Calculated properties

Compound	Symmetry	System	Functional	Remark	Result
SrFe2Se4	I4/m	+1.6% biaxial strain in the (001) plane	r2SCAN meta-GGA	-	electronic density of states near the Fermi level (within about 0.2 eV) 0.477 states/eV per atom; spin polarisation of the electronic states near the Fermi level 85.05 %; maximum local spin moment 2.841 μ_B
IrNi5CuPd	No. 71	-	r2SCAN meta-GGA	-	electronic density of states near the Fermi level (within about 0.2 eV) 1.058 states/eV per atom; spin polarisation of the electronic states near the Fermi level -50.36 %; maximum local spin moment 0.756 μ_B
TaVPd	No. 99	at 3 GPa	r²SCAN+rVV10	-	electronic density of states near the Fermi level (within about 0.2 eV) 0.859 states/eV per atom
Ba2YZrO6	C2/m	+1.5% biaxial strain in the (010) plane	r2SCAN meta-GGA	-	electronic density of states near the Fermi level (within about 0.2 eV) 0.991 states/eV per atom; strain energy per atom 4.648 meV atom⁻¹; ⟨σ∥⟩ (tension positive) 3.318 GPa
Nb2MoNi	No. 123	-	r2SCAN meta-GGA	-	electronic density of states near the Fermi level (within about 0.2 eV) 0.927 states/eV per atom
Ru3Mo3Ni2	P4mm	-	HSE06 hybrid DFT	-	electronic density of states near the Fermi level (within about 0.2 eV) 0.445 states/eV per atom; Hill shear modulus 137.3 GPa; VRH Young's modulus 353.4 GPa; elastic tensor component C11 398.1 GPa; elastic tensor component C12 223.3 GPa; elastic tensor component C13 206.6 GPa
PtSn4	No. 68	+1.5% shear strain between [010] and [001]	DFT-LDA	-	electronic density of states near the Fermi level (within about 0.2 eV) 0.327 states/eV per atom
SrYFe2O5	No. 123	-	PBEsol+SOC	-	electronic density of states near the Fermi level (within about 0.2 eV) 0.431 states/eV per atom; maximum local spin moment 3.162 μ_B; magnitude of the largest atomic orbital magnetic moment 0.036 μ_B
nickeline (NiAs)	P63/mmc	+1.5% biaxial strain in the (0001) plane	DFT-LDA	-	electronic density of states near the Fermi level (within about 0.2 eV) 0.595 states/eV per atom; Fermi-surface average of vF 5.288 10⁵ m/s; strain energy per atom 4.485 meV atom⁻¹; ⟨σ∥⟩ (tension positive) 3.671 GPa
Zr2GeSb3	No. 115	-	GGA-PBEsol	-	electronic density of states near the Fermi level (within about 0.2 eV) 0.349 states/eV per atom; Hill shear modulus 61.34 GPa; VRH Young's modulus 153.0 GPa; elastic tensor component C11 168.8 GPa; elastic tensor component C12 77.99 GPa; elastic tensor component C13 52.13 GPa
VRu4Ge3	No. 139	-	GGA-PBEsol	-	electronic density of states near the Fermi level (within about 0.2 eV) 0.499 states/eV per atom; spin polarisation of the electronic states near the Fermi level 73.09 %; maximum local spin moment 0.776 μ_B; magnetocrystalline anisotropy per atom (positive favours an easy axis over an easy plane) 0.001 meV atom⁻¹; magnetocrystalline anisotropy energy per unit volume (positive values favor an easy axis) 0.017 MJ/m³; M_orb for the most magnetic atomic species -0.001 μ_B
Cu5PtNi2	No. 139	-	rev-vdW-DF2	-	electronic density of states near the Fermi level (within about 0.2 eV) 0.792 states/eV per atom
V4Mo3Co	No. 123	-	GGA-PBEsol	-	electronic density of states near the Fermi level (within about 0.2 eV) 0.929 states/eV per atom; spin polarisation of the electronic states near the Fermi level 16.50 %; maximum local spin moment 0.851 μ_B
NiS2	No. 186	-3.6% uniaxial strain along [11-20]	HSE06+D3(BJ)	-	electronic density of states near the Fermi level (within about 0.2 eV) 0.175 states/eV per atom
TiIr	No. 123	-	WC	-	electronic density of states near the Fermi level (within about 0.2 eV) 0.989 states/eV per atom; Fermi-surface average of vF 4.303 10⁵ m/s
Ti3Pt	Cmcm	on the lattice of Hf3Pt	HSE06 hybrid DFT	-	electronic density of states near the Fermi level (within about 0.2 eV) 0.820 states/eV per atom
Ti2HfIr2CoAl2	No. 115	-	PBEsol+SOC	-	electronic density of states near the Fermi level (within about 0.2 eV) 0.696 states/eV per atom
AlCu6	No. 12	on the lattice of CoCu6	HSE06 hybrid DFT	-	electronic density of states near the Fermi level (within about 0.2 eV) 0.221 states/eV per atom
BaFeRhO6	P312	at 4.5 GPa	GGA-PBEsol	doubtful	electronic density of states near the Fermi level (within about 0.2 eV) 0.238 states/eV per atom; spin polarisation of the electronic states near the Fermi level 38.78 %; maximum local spin moment 1.722 μ_B
Pd5ZnAl2	No. 65	-	AM05	-	electronic density of states near the Fermi level (within about 0.2 eV) 0.193 states/eV per atom
ZrIrAs	No. 129	-	GGA-PBEsol	-	electronic density of states near the Fermi level (within about 0.2 eV) 0.666 states/eV per atom
Al	P6/mmm	-	rSCAN	-	electronic density of states near the Fermi level (within about 0.2 eV) 0.481 states/eV per atom
Ni3Au3Sn2	No. 6	+0.8% biaxial strain in the (001) plane	GGA-PBEsol	-	electronic density of states near the Fermi level (within about 0.2 eV) 0.519 states/eV per atom; strain energy per atom 0.385 meV atom⁻¹; ⟨σ∥⟩ (tension positive) 0.600 GPa
CrP	No. 109	on the lattice of VP	revTPSS	-	electronic density of states near the Fermi level (within about 0.2 eV) 0.716 states/eV per atom; Fermi-surface average of vF 2.349 10⁵ m/s; maximum local spin moment 0.749 μ_B
Fe4CoIn2	R-3m	+1.5% uniaxial strain along [0001]	SCAN+rVV10	-	electronic density of states near the Fermi level (within about 0.2 eV) 0.593 states/eV per atom; spin polarisation of the electronic states near the Fermi level -39.58 %; maximum local spin moment 2.692 μ_B
Sc4Pd3In	No. 166	-	r2SCAN meta-GGA	-	electronic density of states near the Fermi level (within about 0.2 eV) 0.552 states/eV per atom; Hill shear modulus 37.07 GPa; VRH Young's modulus 99.68 GPa; elastic tensor component C11 158.0 GPa; elastic tensor component C12 89.27 GPa; elastic tensor component C13 73.87 GPa
Zn3Lu4Ga	No. 123	on the lattice of Mg3Lu4Ga	GGA-PBEsol	-	electronic density of states near the Fermi level (within about 0.2 eV) 0.715 states/eV per atom
Pb2HgSnTeSe3	No. 6	at 6 GPa	mBEEF	-	electronic density of states near the Fermi level (within about 0.2 eV) 0.182 states/eV per atom
Ru2CoSi	No. 216	on the lattice of Fe2CoSi	HSEsol	-	electronic density of states near the Fermi level (within about 0.2 eV) 0.357 states/eV per atom; spin polarisation of the electronic states near the Fermi level 0.68 %; maximum local spin moment 1.757 μ_B
Cu2In3Bi2	No. 12	-	HSE12	-	electronic density of states near the Fermi level (within about 0.2 eV) 0.305 states/eV per atom
Nb3CoNi2Si3	No. 156	-	GGA-PBEsol	-	electronic density of states near the Fermi level (within about 0.2 eV) 0.482 states/eV per atom
Cu2HPTe4	No. 1	-	r2SCAN meta-GGA	-	electronic density of states near the Fermi level (within about 0.2 eV) 0.052 states/eV per atom